Within rev-vdW-DF2, the band of the C-H stretch of CH bonded to two C, Mo and Pt (mixed with the C-H stretch of CH bonded to two C and three Mo; one mode per cell) at the reacting site after the step Pt(MeCp)Me3 → Pt(MeCp)Me2* + Me* on bare Mo(110) (1.1 nm² cell) (remark: not checked against measurements; other bonds also changed, which the equation doesn't show; the product may have lower forms) is found to have an IR band intensity per simulation cell (electric field along the surface normal) of 0.4 km/mol. Within r²SCAN+rVV10, the etch step *AlF2 + HF(g) → *AlF2-F + H (on 1 O), where F is shared with Al (HF splitting its H-F bond; once the site has reacted with 2 HF) on bare a-Al2O3 (at a site with one Al that starts bonded to F at 1.67, F at 1.75, O at 1.87, O at 1.89 and O at 1.94 Å, 1.11 nm² cell) (remark: not checked against measurements; a barrierless path may exist; a higher saddle may lie on the way; one patch of a glass that a learned potential made; other bonds change too; the molecule first splits at other atoms; the product isn't quite the equation's; the saddle covers only a later part of the step; the saddle covers only part of the step) is found to have a backward activation energy Ea,b of 0.21 eV. An O atom (bonded to 2 In and 2 Ga; 3.28 Å from the defect) at an O vacancy (charge +2; the missing O was bonded to 3 Ga; nearest metals Ga at 1.9 Å, Ga at 1.9 Å, Ga at 2.0 Å, Ga at 3.5 Å and Ga at 3.6 Å) in amorphous ternary oxide containing indium and gallium in a mole ratio of 1 to 5 was studied in r²SCAN (remark: not checked against measurements; a learned potential made the glass; without the cell's charged background, about 0.2 eV higher per unit of positive charge; with the core hole its sign may differ), where its O 1s BE shift (initial state only) vs. mean O BE of the defect-free film equals -0.25 eV and its O 1s binding energy shift in the initial-state approximation, relative to the same atom without the defect equals -0.17 eV. An H atom (neighbours Zn at 1.71 Å (which has 3 O), Ga at 1.84 Å (3 O); nearest O at 2.47 and 2.51 Å) at an O vacancy with one H 3.0 Å away (charge 0; as H on metal; the missing O was bonded to 2 Ga and 2 Zn; the metals nearest to the vacant site are Ga at 1.9 Å, Zn at 2.1 Å, Ga at 2.1 Å, Zn at 3.2 Å and Ga at 3.2 Å) in amorphous ternary oxide containing gallium and zinc in a mole ratio of 2 to 1 was studied in HSE06 on r²SCAN geometries (remark: not checked against measurements; a learned potential made the glass; this form is never the stable one in HSE06), where its ¹H isotropic hyperfine parameter a equals 82 MHz, its ¹H hyperfine interaction along the principal axis of weakest coupling equals 78.0 MHz, its ¹H HFCC (intermediate-magnitude principal component) equals 79.0 MHz and its ¹H HFCC (largest-magnitude principal component) equals 91.0 MHz. Mg at the Σ3 (111)[1-10] symmetric tilt grain boundary (coherent twin) in fcc Ir (1.3 solute atoms per nm²) was studied in r²SCAN (remark: this method missed its lab check), where its minimum segregation energy over all sites, relative to the most stable bulk Ir site (negative if bound) equals -0.19 eV. a single Co interstitial in amorphous SiOₓ, x = 1.75 (mean over cells' lowest sites) was studied in DD-PBE0 on r²SCAN geometries (remark: not checked against measurements; the glass is a bond-switching model; charge or spin leaves the guest in some cells; this method may prefer other sites), where its (3+/2+) charge transition level above the VBM equals 0.23 eV. Within RPBE//r²SCAN+rVV10, the reaction Si-H* + SiMe3(NHSiMe3) → Si-NHSiMe3* + SiHMe3 (ligand's swap with surface hydrogen) on Si(100)-(2×1), with one H on each dimer atom (1.18 nm² cell) (remark: not checked against measurements) is found to have an activation energy from the adsorbed state of 2.90 eV, a TS energy relative to isolated reactants of 3.28 eV, a ΔE‡_rev (adsorbed products → TS) of 2.53 eV and a largest energy rise from any state to any later state along the reaction coordinate, including product desorption of 3.28 eV. Hf0.5Zr0.5O2 in the tetragonal P42/nmc structure with Y replacing 3.12% of the cations and F replacing 1.56% of the anions (stress-free, one quasi-random Zr16Hf15YO63F cell) was studied in r²SCAN+rVV10, where its volume/cation equals 33.47 Å^3. Within PBEsol + Kubo-Greenwood, F randomly substituted for Cu in cubic Cu (Fm-3m, no. 225) (5.8 per 100 lattice sites, atoms at rest, averaged over directions) (remark: many defects may have changed form on relaxing) is found to have a residual (zero-temperature) resistivity of 27.9 μΩ·cm and a concentration-normalised residual resistivity of the defects of 4.8 μΩ cm per % of sites. the reaction cyclo[C(CH3)(NCH3)N(CH3)SiH2]* → SiH2C(CH3)(NCH3)2* on Ni/Si-terminated NiSi(010) (axes b < a < c) was studied in harmonic transition-state theory on RPBE//rev-vdW-DF2 (remark: a bond is so stretched that an adsorbate may be little more than its pieces; the barrier may be far too high, as the path may not begin at the reactant's lowest pose; only an estimate, as no saddle converged), where its log10 of the forward rate constant in s⁻¹ at 200 °C equals 11.1, its log10 of the forward rate constant in s⁻¹ at 300 °C equals 11.5 and its log10 of the forward rate constant in s⁻¹ at 400 °C equals 11.7. the reaction MoOF4 + (CH3)3CNH2 → MoO((CH3)3CNH)F3 + HF in the gas phase was studied in ωB97X-D3(BJ), where its d(Mo-F) for the reacting bond of reactant 1 equals 1.84 Å, its MBO of the reacting Mo–F bond in reactant 1 equals 0.90, its q_Hirshfeld(Mo) in the first reactant equals 1.13 e, its d(H–N) of the reacting bond in the second reactant equals 1.02 Å and its Mayer bond order (MBO) of the reactive H–N bond in the second reactant equals 0.99. Within B3LYP-D4/C-PCM, the first transition state in the aqueous cleavage of the Si-O bond of Si(C(CH3)3)(OH)2-OSiH3 (a cluster model of a low-k film or a silane's monolayer) by acid hydrolysis with H3O⁺ (3 further explicit waters, etchant at 1 mol/L, associative path; at this point: Si-O forms and 2 H transfers) is found to have a Si–O(leaving group) distance of 1.815 Å, an imaginary frequency (absolute value) of 209 cm^-1, a length of the forming Si–O bond of 2.081 Å and an angle between the forming bond and the leaving-group bond of 167 °. Within r²SCAN, an O atom (bonded to 3 Ga; 3.70 Å from the defect) at an O vacancy (charge 0; the missing O was bonded to 3 Ga; nearest metals Ga at 1.2 Å, Ga at 1.7 Å, Ga at 2.6 Å, Ga at 3.1 Å and Ga at 3.1 Å) in amorphous Ga-Zn oxide (Ga:Zn = 5:1) (remark: such values missed their lab check; a learned potential made the glass; includes a lasting rearrangement of the glass) is found to have a nuclear quadrupole coupling constant C_Q of ¹⁷O of 4.36 MHz and an asymmetry parameter η of the electric field gradient tensor of 0.61. Within r²SCAN+rVV10, a surface O atom (bonded to 3 Hf, and to N of the adsorbate; 1.2 Å below the adsorbate-free surface's top heavy atom) beside intact adsorbed NH on hydroxylated monoclinic HfO2(-111), with 2.3 terminal OH and 2.3 bridging OH per nm² (coverage 0.76 per nm²) is found to have a minimum O–Hf bond length of 2.23 Å, a longest O–Hf bond of 2.36 Å and a r(O_surf–N_ads) of 1.48 Å. A substitutional gallium impurity at the carbon site in 4H-SiC (P6_3mc, no. 186) (4H polytype, hexagonal (h) C site, neutral, 1 unpaired electron, 1e20 defects/cm³) was studied in PBEsol (partly with r²SCAN force constants) + T-matrix and Boltzmann transport (remark: the same calculation in r2SCAN missed its lab check; leaves out scattering by the defect's spin or reorientation; rough, as its electronic state depends on the k-points; sensitive to a small gap between the defect's levels), where its average phonon-defect scattering rate at 2 THz due to force-constant changes only equals 1.7 ns⁻¹, its average phonon-defect scattering rate at 3 THz due to force-constant changes only equals 11 ns⁻¹, its average phonon-defect scattering rate at 4 THz due to force-constant changes only equals 50 ns⁻¹, its average phonon-defect scattering rate at 6 THz due to force-constant changes only equals 200 ns⁻¹, its average phonon-defect scattering rate at 8 THz due to force-constant changes only equals 210 ns⁻¹ and its average phonon-defect scattering rate at 12 THz due to force-constant changes only equals 120 ns⁻¹. Within PBE0-D3(BJ)//ωB97X-D3(BJ), the gas-phase dissociative ionization e⁻ + Hf(NMe2)2(OH)2 → Hf(NMe2)(OH)2 + NMe2⁺ (rearranged) + 2 e⁻ (remark: not checked against measurements) is found to have a thermodynamic threshold (T = 0 K) of 9.69 eV. Within harmonic transition-state theory on rev-vdW-DF2, the reaction Ru(acac)2(CO)2* → Ru(CH3C(O)CHC(CH2)O)(acac)(CO)2* + H* on Ru(0001) precovered with 5.0 CH3 per nm² (1.59 nm² cell, acac: acetylacetonate) (remark: this method missed its lab check on clean surfaces' barriers; may be too fast, as any rise to the separated fragments isn't counted) is found to have a log10 of the forward rate constant in s⁻¹ at 200 °C of 12.1, a log10 of the forward rate constant in s⁻¹ at 300 °C of 12.2 and a log10 of the forward rate constant in s⁻¹ at 400 °C of 12.3. Substitutional Fe on the Ge site at the 30° Shockley partial dislocation in cubic Ge (Fd-3m, no. 227) (Burgers vector 1/6⟨112⟩, line along ⟨110⟩, glide plane (111), core structure: glide set, with its core atoms paired along the line, one defect per 16.1 Å of line) was studied in r²SCAN, where its dNN(Fe) at the dislocation core, q = -1 equals 2.41 Å, its Löwdin Q(Fe), core site, charge state -1 equals 0.83 e, its Hirshfeld magnetic moment of Fe at the dislocation core in charge state -1 equals 2.86 Bohr magnetons, its core-centre distance of the minimum-energy site, charge -1 equals 2.1 Å and its excess Voronoi volume of its most stable site in the clean dislocation core, for charge state -1 equals 8.5 %. Within LAK on r²SCAN geometries, an O atom (bonded to 1 In and 2 Ga at 1.84 to 2.21 Å) in amorphous In-Ga-Zn oxide (In:Ga:Zn = 3:2:1) (defect-free, quenched sample 6) (remark: such values missed their lab check; a learned potential made the glass) is found to have a nuclear quadrupole coupling constant C_Q of ¹⁷O of -4.75 MHz. the reaction Si2H6* → 2 SiH3* on Si-terminated IrSi(011) (axes b < a < c) precovered with 7.6 Si per nm² (1.57 nm² cell) was studied in RPBE//rev-vdW-DF2, where its transition-state energy relative to the separately adsorbed products equals 1.80 eV and its energy of the activated complex relative to the reactant in the gas phase equals 0.98 eV. A substitutional boron impurity at the arsenic site in zinc-blende GaAs (charge -2, Td symmetry, local vibrational mode: the only one, 3-fold degenerate) was studied in r²SCAN, where its change in harmonic wavenumber when the defect's boron-11 atom is replaced by boron-10 equals 26.5 cm^-1. An In atom (bonded to 6 O; to 5 O without the defect; 2.52 Å from the defect) at interstitial H (charge -1; as a hydroxyl; nearest metals In at 2.5 Å, In at 2.5 Å, Ga at 2.5 Å, Ga at 2.6 Å and In at 2.6 Å) in amorphous ternary oxide containing indium and gallium in a mole ratio of 1 to 2 was studied in HSE06 on r²SCAN geometries (remark: such values missed their lab check, which had only other elements; a learned potential made the glass; metals trap two of the electrons, and in HSE06 such forms are almost never as stable as charge +1; the sign means little, as η is near 1), where its C_Q(¹¹⁵In) equals 182 MHz. Within HSE06-D3(BJ)//r²SCAN+rVV10, the ligand transfer F* + AlCl2(CH3) → Cl* + AlFCl(CH3), which hands Cl to a top Al atom (originally bonded to 4 F and 2 O) on AlOF in the amorphous phase (1.39 nm² cell) (remark: r2SCAN+rVV10 missed its lab check on barriers; a lower path may exist; one site of one small amorphous model; the barrier may be largely the molecule's release from another site; the starting site has a lower form) is found to have an activation energy from the adsorbed state of 1.34 eV, a transition state energy with respect to the separated reactants of -0.37 eV and a barrier for the reverse step, starting from the adsorbed products of 1.14 eV. Within HISS, O_i near the Al2O3/4H-SiC(0001) interface (0.4 Å into the amorphous Al2O3 from interface 2, the C face, (000-1), of 4H-SiC against Al2O3, bonded to 3 Si at charge +2, bonded to 2 Al + 1 C at charge -2, Fermi level at the VBM of 4H-SiC, against O2 molecules) (remark: one site in one model; includes a wider rearrangement of the stack; the defect moves or rebonds away from this site; not checked against measurements) is found to have a defect formation energy in charge state -2 of 0.53 eV. the H3PO4-promoted aqueous-phase hydrolysis of the Si-Ge linkage in the SiH(GeH3)(OH)-GeH3 cluster representing SiGe (3 further explicit waters, etchant at 1 mol/L, direct path with no adduct) was studied in LC-ωPBE-D3(BJ)/SMD//B3LYP-D4 (remark: this method missed its lab check; ωB97M-V's barriers for Ge and SiGe are far above those from measured etch rates), where its overall free-energy barrier ΔG‡ (25 °C, largest climb from the reactants or any earlier minimum) equals 109.7 kJ/mol and its base-10 logarithm of the per-bond Eyring rate in s⁻¹ at 25 °C and an etchant concentration of 1 mol L⁻¹ equals -6.4. Within DD-r²SCAN, a substitutional vanadium impurity at the aluminum site in wurtzite AlN (in its lowest form at each charge) (remark: not checked against measurements) is found to have a relaxation volume in charge state +1 with the Fermi level at the valence band maximum of 1.5 Å^3, a relaxation volume at charge +1, Fermi level at the bottom of the conduction band of 8.5 Å^3, a strain derivative of the defect formation energy, dE_f/dε, for biaxial tension in the (001) plane, q = +1, EF at the VBM of 43 meV/% and a strain derivative of the defect formation energy under uniaxial tension along [100], charge state +1, Fermi level at the VBM of 15 meV/%. An O atom (neighbours Ga at 1.88 Å (which has 4 O), Zn at 2.00 Å (4 O), In at 2.14 Å (5 O), In at 2.38 Å (6 O)) in amorphous mixed oxide of indium, gallium and zinc in the atomic proportions 2:1:3 (defect-free, quenched sample 7, 1 eV broadening, energy scale calibrated to ZnO's measured peak) was studied in r²SCAN with a full core hole (remark: such values missed their lab check; a learned potential made the glass), where its O K-edge absorption threshold (taken at a cross-section of 0.25 Mb) equals 532.19 eV, its centre of gravity of the oxygen K-edge X-ray absorption spectrum over 528–548 eV equals 538.28 eV, its location of the 1st of 2 maxima in the O K-edge absorption cross-section equals 534.1 eV and its position of the 2nd of 2 oxygen K-edge absorption peaks equals 537.1 eV. Within r²SCAN, an O interstitial near the Al2O3/GaN(0001) interface (3.2 Å into the GaN from interface 1, the Ga face, (0001), of GaN against Al2O3, bonded to 4 Ga at charge +2, bonded to 2 Ga + 1 N at charge 0) (remark: one site in one model; includes a wider rearrangement of the stack; the defect moves or rebonds away from this site; the same calculation in HSE06 missed its lab check) is found to have a thermodynamic charge-state transition energy (+2/0) from the valence band top of GaN of 0.69 eV. the second transition state in the aqueous cleavage of the W-O bond of WO2(OH)-OWO2OH (a cluster model of WO3) by HCl (3 further explicit waters, etchant at 1 mol/L, its parts already together, a path on which the metal first binds the new group; at this point: W-O breaks) was studied in ωB97M-V/SMD//B3LYP-D4, where its intrinsic atomic orbital (IAO) charge on the W center equals 1.98 e and its IAO partial charge of the leaving oxygen atom equals -0.69 e. Within ωB97X-D3(BJ), gaseous Mn2(CO)10⁺ (doublet, cation of: dimanganese decacarbonyl) is found to have a ZPVE of 2.369 eV. Within RPBE//rev-vdW-DF2, the reaction cyclo[CH2CH2CH2CH2CH2CH2]* → cyclo[CH2CH2CH2CH2CH2CH]* + H* on Mo/Si-terminated tetragonal MoSi2(110) is found to have an energy of the activated complex relative to the reactant in the gas phase of 1.38 eV. Within r²SCAN+rVV10 with HSE06 band edges, Fe on Al's site in GaAlSb2 (P-4m2) (an ordered alloy, with the pure elements as reservoirs) (remark: not checked against measurements) is found to have a formation energy with the Fermi level at midgap of 1.77 eV and a stable charge state q at midgap EF of -1 e.